Compound	Symmetry	System	Method	Remark	Result
MgO	Fm-3m	C on O's site, charge -1, spin 1/2, about D3d symmetry	r2SCAN on HSE06 geometries	-	integrated spin density summed over all C sites 0.70 electrons; integrated spin density summed over all Mg sites 0.16 electrons; integrated spin density summed over all O sites 0.14 electrons
surface reaction Mo(NH2)F4(ads) → Mo(NH)F4(ads) + H(ads) on the Mo/N-terminated (001) plane of β-Mo2N	-	-	harmonic transition-state theory on optB88-vdW//rev-vdW-DF2	the same calculation in rev-vdW-DF2 missed its lab check on barriers	lg(k_fwd/s⁻¹) at 200 °C 1.1; lg(k_fwd/s⁻¹) at 300 °C 3.2; lg(k_fwd/s⁻¹) at 400 °C 4.7; log10 of the reverse rate constant in s⁻¹ at 300 °C, per site at unit coverages 1.7
HfO2:Al (Pca2₁, 6.25% cation-site substitution, 1.56% of O sites vacant for charge balance)	-	(111) layer under equibiaxial strain of -1%, one Hf30Al2O63 special quasi-random cell, domain-wall-free switching with interchange of spacer and polar sublayers	r²SCAN	the same calculation in r2SCAN+rVV10 missed its lab check; another path to the same state is lower; real films switch at far lower fields	intrinsic switching field from the maximum slope of the energy path, forward 8.5 MV/cm; backward intrinsic coercive field (maximum-slope estimate from the switching path) 6.4 MV/cm
gas-phase dissociative ionization e⁻ + GaH(OEt) → Ga(OEt) + H⁺ + 2 e⁻	-	-	PBE0-D3(BJ)//ωB97X-D3(BJ)	not checked against measurements	thermodynamic threshold (T = 0 K) 14.69 eV
bare m-ZrO2(-111) surface	-	C atom (bonded to 2 H, C and S) of intact adsorbed EtSH, adsorbate coverage of 0.75 per nm²	HSE06 ΔSCF on r2SCAN+rVV10 geometries	its lab check passed, but had no case like this	C 1s core ionization energy (relative to the vacuum level of the surface with no adsorbate, calibrated using one experimental peak) 290.93 eV
SrTiO3 (strontium titanate)	Pm-3m	cubic perovskite structure, in tension along [110], other stresses relaxed	RPBE	in r2SCAN the structure is unstable, or nearly so, even before it's strained	true stress at 15% tensile strain 29.0 GPa; true stress at 17.5% tensile strain 32.4 GPa; true stress at 20% tensile strain 35.3 GPa; true stress at 22.5% tensile strain 37.9 GPa; true stress at 25% tensile strain 40.1 GPa; true stress at 27.5% tensile strain 42.0 GPa
amorphous SiO2 with 4.1 OH per nm²	-	reaction [C4H12NSi]* + Ru(chd)(CO)3 → [C4H12NSi]Ru(chd)(CO)2* + CO (Ru(chd)(CO)3 = tricarbonyl(1,3-cyclohexadiene)ruthenium) at a full inhibitor layer of bis(dimethylamino)dimethylsilane (bound by SiMe2(NMe2)2 + H* → SiC4H12N* + C2H7N; 2.1 per nm²), 1.45 nm² cell	rev-vdW-DF2//r2SCAN+rVV10	not checked against measurements; an unconfirmed saddle; one patch of a glass that a learned potential made; the slab has a lower form	apparent activation energy relative to the separated reactants 1.27 eV; transition-state energy relative to the adsorbed state 1.95 eV
polar o-HfO2 with 9.38% of the cations replaced by Ce	-	no applied stress, random alloy modelled by one Hf29Ce3O64 SQS, single-domain, axis convention: 1 the longest axis, 3 parallel to P on the fluorite-referenced branch	r2SCAN+rVV10	-	frozen-ion piezoelectric stress coefficient e33 0.62 C m⁻²; internal-strain part of the piezoelectric stress constant e33 -2.17 C m⁻²; clamped-ion elastic constant C33 441 GPa
a free-standing (110) film of 5 cation layers cut from tetragonal (P42/nmc) Hf0.5Zr0.5O2	-	indexed on a 3.6 × 3.6 × 5.2 Å cell, Hf and Zr in alternate planes, bare	r2SCAN+rVV10	not checked against measurements; the film left that phase as it relaxed, and what it became depends on the search	surface excess energy per unit area relative to the parent crystal, averaged over both sides 1.617 J/m2; total energy relative to the bulk m-phase (P21/c) 624.1 meV per cation; magnitude of the vacuum-level offset between the two faces 0.08 eV
a-SiOCN containing 11 at.% H (Si40O40N18C10H14 cell)	-	reaction Si-N + H2 → Si-H + H-N of one molecule with one Si-N bond, a single 1.71 Å bond taken as typical, Si under attack has 1 Si–O and 3 Si–N bonds, leaving N bridges 3 Si with angles of 117° and 135° to the attacked bond	rev-vdW-DF2 on r2SCAN+rVV10 geometries	the same calculation in r2SCAN+rVV10 missed its lab check on reaction energies; the glass is a bond-switching model; the attacked bond doesn't fully break	ΔrE relative to the infinitely separated molecule and glass, negative if exoergic 1.99 eV
amorphous mixed oxide of indium, gallium and zinc in the atomic proportions 2:1:1	-	O atom (bonded to 3 In; 2.06 Å from the defect) at interstitial H (charge +1; as a hydroxyl; nearest metals Zn at 2.5 Å, In at 2.6 Å, In at 2.7 Å, In at 2.9 Å and In at 3.2 Å)	r²SCAN	not checked against measurements; a learned potential made the glass; without the cell's charged background, about 0.2 eV higher per unit of positive charge; with the core hole its sign may differ	O 1s binding energy shift in the initial-state approximation, relative to the O mean in the pristine film -0.19 eV; change in the atom's initial-state O 1s binding energy on introducing the defect 0.23 eV
substitutional Ni on Si sites at the (110) twin boundary of MnP-type NiSi	-	substituting on the most open Si site, one antisite atom per 0.68 nm²	r²SCAN	not checked against measurements	segregation energy E_seg (zero: solute substituting in bulk NiSi, negative: bound) -0.14 eV
gas-phase electron-impact dissociative ionization e + AsCl2(SH) → AsCl(SH)⁺ + Cl + 2e	-	-	CCSD(T)//ωB97X-D3(BJ)	not checked against measurements	thermodynamic threshold (T = 0 K) 11.04 eV
SiCl3F_ad → SiCl2F_ad + Cl_ad on δ-Ni2Si (100) (Ni-terminated, axes b < a < c)	-	-	RPBE//rev-vdW-DF2	not checked against measurements	reaction energy E_rxn, non-interacting separate adsorbates -0.97 eV
Pb2ZrTiO6	R3m	Cu on Pb's site, on the 3a site with 9 O neighbours at a mean 2.77 Å	G0W0@r2SCAN + r2SCAN relaxation energies	a charge may not be stable; less sure for a partly filled d or f shell; the host's gap is unsure; not converged with the cell's size; not checked against measurements	(-/0) level relative to the valence band maximum 2.53 eV
dissociation of LuCl⁻ into Lu and Cl⁻ in the gas phase	-	-	ωB97M-V//ωB97X-D3(BJ)	not checked against measurements; includes a large, rough spin-orbit shift; an atom's spin-orbit lowering may be too small; more diffuse functions might bind the anion more	ΔE_diss(0 K) 2.24 eV
the reaction CH3C(C)C(CH2)CH2* → CH2CCH2* + CH3CC* on Al-terminated RuAl(100)	-	-	r2SCAN+rVV10//rev-vdW-DF2	not checked against measurements	reaction energy E_rxn, non-interacting separate adsorbates 0.85 eV
interstitial N2 molecule in amorphous In-Ga-Zn oxide (In:Ga:Zn = 10:1:1)	-	site beside a cavity, molecular N2 when q = 0, no metal–N bond at either end, n-type limit with EF at the CBM, vs. N2 gas	HISS	a learned potential made the glass; not checked against measurements; without dispersion; one site in one model	formation energy of the defect in the 0 charge state 1.36 eV
aqueous cleavage of the Sn-O bond of Sn(OH)3-OSn(OH)2CH3 (a cluster model of a tin-oxo resist) by HF with H3O⁺	-	reactants plus 3 explicit H2O, preformed etchant complex conc. 1 M, incoming group attaches to the metal first	ωB97M-V/SMD//B3LYP-D4	this method missed its lab check; includes the metal's uptake of water; the metal may hold too few waters; forms with a further bridge, which can be much lower, were left out	ΔEel(separated reactants → reactant complex) -179.5 kJ mol⁻¹; electronic energy change from the separated reactants to the first transition state (forming the Sn-F bond) -137.2 kJ mol⁻¹; electronic energy of intermediate I1 (bond retained, non-aqua ligand newly attached to the metal) measured from the separated-reactant limit -197.1 kJ mol⁻¹; electronic energy of the transition state involving 2 hydrogen transfers (TS2) referenced to the infinitely separated reactants -170.0 kJ mol⁻¹; electronic energy of the second reaction intermediate referenced to the free reactants (before bond cleavage, metal bearing a new non-water ligand) -203.0 kJ mol⁻¹; electronic energy of the third transition state (Sn–O bond breaking) with respect to the separated reactants -167.8 kJ mol⁻¹
gas-phase dissociative electron attachment e⁻ + GaCl2(dmae) → GaCl2 + dmae⁻	-	dmae: 2-dimethylaminoethoxo	r2SCAN-D4//ωB97X-D3(BJ)	not checked against measurements	thermodynamic threshold (T = 0 K) 2.87 eV
the gas-phase insertion WOF4 + SiH2 → WO(SiH2F)F3	-	-	ωB97X-D3(BJ)	-	d(W-F) for the reacting bond of reactant 1 1.85 Å; MBO of the reacting W–F bond in reactant 1 1.02; Hirshfeld charge of W in the first reactant 1.01 e
isolated neutral Ni–Pd diatomic system	-	state: lowest found, energy reference: free atoms	scalar-relativistic Hartree-Fock	not checked against measurements	interaction potential at an internuclear distance of 1.3 Å 35.52 eV; interaction potential at an internuclear distance of 1.4 Å 23.27 eV; interaction potential at an internuclear distance of 1.5 Å 14.96 eV; interaction potential at an internuclear distance of 1.6 Å 9.505 eV; interaction potential at an internuclear distance of 1.8 Å 3.514 eV; interaction potential at an internuclear distance of 2 Å 0.996 eV
the gas-phase dissociative ionization e⁻ + Ru(Me-amd)2(CO) → Ru(Me-amd)(CO)⁺ + Me-amd + 2 e⁻	-	Me-amd: N,N'-dimethylacetamidinato	ωB97M-V//ωB97X-D3(BJ)	not checked against measurements	thermodynamic threshold (T = 0 K) 9.99 eV
Ga dangling bond (backed by three N) with added F near the interface of SiO2 on the polar faces of Al0.25Ga0.75N	-	in the Al0.25Ga0.75N layer, 0.6 Å from its metal-polar (0001) boundary with SiO2 (interface 1)	r²SCAN	one site in one model; the site was built around H, so may be tight; a lower structure may be missing; the passivant also bonds to other atoms; not checked against measurements	F binding energy at fixed charge state q = 0 (free-atom reference, positive = bound) 5.55 eV; F binding energy Eb (free-atom reference, EF at the Al0.25Ga0.75N VBM, positive = bound) 3.17 eV; binding energy with respect to free atomic fluorine for a mid-gap Fermi level in Al0.25Ga0.75N (positive means favourable) 4.62 eV; F binding energy relative to the gas-phase atom (positive when bound, electron chemical potential at the Al0.25Ga0.75N CBM) 5.55 eV